trigonal InGaNAs (P3m1), (11-20) facet, 7.5 Å film; PBEsol; E_vac − E_CBM: 4.52 eV
TlBS3 (P21/c), (010) surface, 17.6 Å film; r2SCAN+rVV10; E_vac − E_CBM: 2.83 eV
monoclinic Cu3In2AlO6 (C2/m), (100) facet, 14.3 Å film; PBE; E_vac − E_CBM: 5.50 eV
MgSnAs2 (R3m), (11-20) surface, 8.6 Å film; PBE; E_vac − E_CBM: 4.52 eV
WMo2S6, neutral Mo-on-W antisite in a sheet, 36-atom cell; PBEsol; E_vac − E_CBM: 4.16 eV
trigonal Sc2GaN3 (P-3m1), (10-10) facet, 5.4 Å film; PBEsol; E_vac − E_CBM: 3.28 eV
orthorhombic BaCa2F6 (Immm), (010) facet, 5.8 Å film; PBE; E_vac − E_CBM: 1.99 eV
3R-MoS2, freestanding sheet, 4 layers; HSE06@PBE (remark: doubtful); E_vac − E_CBM: 3.84 eV [experiment: MoS2 (P63/mmc): electron affinity = 4 eV]
monoclinic ordered In0.25Al0.75As (Cm), (010) facet, 4.1 Å film; PBEsol; E_vac − E_CBM: 3.72 eV
SiSSe (P3m1), sheet, 1 layer; r2SCAN+rVV10 (remark: doubtful); E_vac − E_CBM: 5.23 eV
monoclinic ordered HfS1.5Se0.5 (Cm), freestanding sheet, 2 layers; r2SCAN+rVV10; E_vac − E_CBM: 5.16 eV
chalcostibite CuSbS2, (100) facet, 9.0 Å film; PBEsol; E_vac − E_CBM: 4.81 eV [experiment: CuSbS2 (Pnma): electron affinity = 3.43 eV (XPS)]
trigonal In6SbAs2P3 (P31m), (10-10) facet, 6.5 Å film; HSE06; E_vac − E_CBM: 4.03 eV
beta-Si3N4, (0001) facet, 4.4 Å film; AM05; E_vac − E_CBM: 4.55 eV [experiment: Si3N4 (amorphous): electron affinity = 2.1 eV]
2H-AlP, (10-10) facet, 13.4 Å film; HSE06; E_vac − E_CBM: 3.67 eV
rhombohedral LiNbS3 (R3c), (11-20) facet, 9.5 Å film; PBE; E_vac − E_CBM: 5.18 eV
trigonal Te (P3121), (0001) facet, 18.0 Å film; PBEsol; E_vac − E_CBM: 5.04 eV [experiment: Te (P3121): electron affinity = 4.6 eV]
Bi3SbO2S4, freestanding sheet; HSE06+D3(BJ) (remark: doubtful); E_vac − E_CBM: 3.27 eV
delta-GaSe, freestanding sheet, 2 layers; PBEsol+D3(BJ); E_vac − E_CBM: 3.83 eV [experiment: GaSe (phase not stated): electron affinity = 3.35 eV]
orthorhombic WO2F2 (Cmcm), freestanding sheet, 1 layer; LDA; E_vac − E_CBM: 6.60 eV
rhombohedral BiSbSe2Te (R3m), freestanding sheet, 2 layers; PBE0@PBE (remark: doubtful); E_vac − E_CBM: 4.35 eV
SrCa2F6 (I4/mmm), (100) surface, 3.9 Å film; PBEsol; E_vac − E_CBM: 1.21 eV
orthorhombic PbO (Pmn21), freestanding sheet, 4 layers; rev-vdW-DF2; E_vac − E_CBM: 2.95 eV
BiSb3S2Te4, freestanding sheet; PBE; E_vac − E_CBM: 4.44 eV
6H-ZnS, (10-10) facet, 7.7 Å film; LDA; E_vac − E_CBM: 4.13 eV [experiment: ZnS (zincblende, F-43m): electron affinity = 3.9 eV]
monoclinic ZrSnN2Cl2 (C2/m), freestanding sheet, 1 layer; PBE+D3(BJ); E_vac − E_CBM: 5.66 eV
orthorhombic SnPtS4 (Imma), (110) facet, 5.1 Å film; PBE; E_vac − E_CBM: 5.22 eV
trigonal Al3P2As (P3m1), (11-20) facet, 5.9 Å film; HSE06@PBE; E_vac − E_CBM: 4.93 eV
Ga6Te3Se2S, freestanding sheet; PBE (remark: doubtful); E_vac − E_CBM: 4.41 eV
orthorhombic ordered PbS0.2Se0.8 (Immm), (100) facet, 8.7 Å film; rSCAN; E_vac − E_CBM: 3.65 eV
WSe2, freestanding sheet; LDA; E_vac − E_CBM: 3.70 eV
rhombohedral Al2NP (R3m), (11-20) facet, 3.5 Å film; PBE; E_vac − E_CBM: 3.25 eV